Computed values

[DFT (PBEsol)] MgCd4S3Se2 (space group R3m): electron effective mass m* = 0.11 m₀
[HSE06 hybrid DFT] RuNi3Cu2 (space group P3m1): net spin moment = 0.53 μ_B/atom
[GAM] PbRaTeO₆(112̄0) surface (space group P312), 8.3 Å film (remark: doubtful: it includes the strain energy of another functional's geometry): γ_surf = 0.79 J/m²
[r²SCAN+D3(BJ)-ATM] Cd₃SSe₂ (space group P6₃mc), neutral cadmium-site vacancy (V_Cd) (next to 4 Se), 48-atom cell, from the pure elements (remark: doubtful): formation energy E_f = 3.82 eV
[HSE06 hybrid DFT] Pd₅Sr₂P₂ (space group P4/mmm), neutral phosphorus-site vacancy (V_P), 36-atom cell: mean density of states in a window of roughly ±0.4 eV centred on EF = 0.278 states/eV per atom
[r2SCAN meta-GGA] Ca2SnBiO6 (space group R3), neutral Ca interstitial, 30-atom cell (remark: doubtful: the average over energy may be far from the value at the Fermi level itself, and can even change the other way): mean density of states in a window of roughly ±0.4 eV centred on EF = 0.091 states/eV per atom
[HSE06 hybrid DFT] GaTa₂C MAX phase (space group P6₃/mmc), manganese substituting for tantalum (Mn_Ta), 1 in 16: energy of substitution = 1.48 eV
[r2SCAN meta-GGA] PdMg₃ (space group P6₃cm), neutral interstitial oxygen atom (Oᵢ), 24-atom cell: maximum atomic displacement in the host lattice = 0.368 angstrom
[PET-MAD-S 1.6 (machine-learned potential)] Ag2CuAl (space group P4mm), (110) surface, 6.4 Å film: γ_surf = 1.13 J/m²
[N12] CdTlBr₃(010) surface (space group Pnma), 4.1 Å film: EA = 2.79 eV
[r2SCAN meta-GGA] NbAgRb₂Se₄ (space group Fddd): calculated Eg = 2.05 eV
[HSE12s+SOC] GaPtGe(110) surface (space group F4̄3m), 10.5 Å film: calculated Eg = 0.00 eV
[r²SCANh] Ga₂In₅P₃As₄ (space group Cm), neutral indium-site vacancy (V_In) (site 3 of 5), 42-atom cell: calculated E_LUMO − E_HOMO = 0.000 eV, total spin moment per cell = 1 μB, maximum local spin moment = 0.167 μB
[DFT (PBEsol)] OsSc₆Te₂ (space group P6̄2m), phosphorus substituting for tellurium (P_Te), 1 in 6: mean density of states in a window of roughly ±0.4 eV centred on EF = 0.913 states/eV per atom
[DFT-LDA] Al₂Cu₂Ca(100) surface (space group P4/nmm), 6.2 Å film: WF = 3.84 eV
[AM05] Cr₂SrK₂O₈ (space group R3̄m): calculated Eg = 3.00 eV
[HSE06 hybrid DFT] CrCdTlCl₆ (space group P312): ΔHf = -1.31 eV/atom
[HSE06 hybrid DFT] PtTi₃Si₄ (space group Pm), neutral silicon-site vacancy (V_Si) (site 3 of 4), 32-atom cell, from the pure elements (remark: doubtful: it includes the strain energy of another functional's geometry): formation energy E_f = 0.84 eV
[r2SCAN meta-GGA] AgCsTeS₃ (space group P2₁/c), cadmium substituting for silver (Cd_Ag), 1 in 4: energy of substitution = -0.11 eV
[HISS] GaIr₃Sc₂ (space group P3̄m1), tin substituting for gallium (Sn_Ga), 1 in 6: mean density of states in a window of roughly ±0.4 eV centred on EF = 0.247 states/eV per atom
[r²SCAN+D3(BJ)] gamma-GaSe (space group R3m), tellurium substituting for selenium (Te_Se) (site 2 of 2), 1 in 14: length of lattice vector a = 3.777 angstrom, unit cell dimension c = 24.21 angstrom, mean distance between the dopant and its 3 nearest neighbours = 2.626 angstrom, ΔV/V (per-atom volumes) = 1.849 %
[HSE06 hybrid DFT] Zr₃ScY₂N₆(010) surface (space group C2/m), 9.8 Å film: WF = 2.58 eV
[r2SCAN meta-GGA] Pd₉TaY₂ (space group P4/mmm), neutral antisite yttrium on the palladium sublattice (Y_Pd) (site 4 of 4), 24-atom cell, from the pure elements: formation energy E_f = 2.15 eV
[HSE06 hybrid DFT] HgIn₆Te₄(110) surface (space group P1̄), 8.1 Å film (remark: doubtful: this k-mesh is coarse for a metal): ionization energy = 4.78 eV